DFT results

HSE06 (partly with r2SCAN force constants) + T-matrix and Boltzmann transport predicts that Ce at the Ga position in hexagonal gallium nitride (defect charge +1, conc. 1E20 cm-3, w/o free-carrier scattering, directional avg.) (remark: the same calculation in r2SCAN missed its lab check on dopants that give free carriers; the defect's scattering is probably a little low) has a drop in κ_lat at T = 300 K of 61 % and an increase in thermal resistivity at 300 K of 6.6 m K/kW.

r2SCAN + T-matrix and Boltzmann transport predicts that Ru at the Zn position in wurtzite zinc oxide [P6_3mc] (defect charge +2, conc. 1E20 cm-3, w/o free-carrier scattering, directional avg.) (remark: this method missed its lab check on dopants that give free carriers; the defect's scattering is probably a little low) has a drop in κ_lat at T = 300 K of 44 % and an increase in thermal resistivity at 300 K of 16 m K/kW.